Computed values

cobalt aluminide (CoAl) in P2_13, silicon at the aluminum position (Si_Al), 25% Si by PBEsol => unit-cell parameter a 4.503 Å, average distance from the impurity site to the 13 nearest atoms 2.580 Å, volumetric strain based on volume per atom -2.758 %
ilmenite magnesium metastannate by PBE => unit-cell parameter a 5.329 Å, unit-cell parameter c 14.29 Å, mass per unit volume 5.417 g/cc, average nearest-neighbour interatomic distance 2.063 Å, shortest interatomic distance 2.058 Å; vs experimental value: a = 5.25, c = 14.09 Å (ilmenite, X-ray diffraction)